GGA-PBEsol run on WZrYbO6 [P4mm] (remark: doubtful) finished: mean nearest-neighbor separation = 1.999 angstrom
rVV10 run on ordered Hf0.5Zr0.25Ti0.25S2, ultrathin sheet finished: calculated electronic band gap = 0.70 eV
PBE+U run on V2HgAg2O7 [P-421m] finished: average volume per atom = 17.4 Å3/atom
r2SCAN+D3(BJ) run on Al4Te2SeS [P3m1] finished: heat of formation = -0.61 eV per atom